First-principles data

1. Mg<sub>8</sub>Cd<sub>8</sub>S<sub>4</sub>AsTe<sub>11</sub> in C2, No. 5: PBEsol (remark: doubtful: the moment doesn't fit the electron count, so bands are partly filled on this k-mesh) largest spin moment on one atom 0.309 μB
2. ordered Hg<sub>0.5</sub>Zn<sub>0.5</sub>Se in Pna2<sub>1</sub>, No. 33: PBEsol volume 25.3 Å³/atom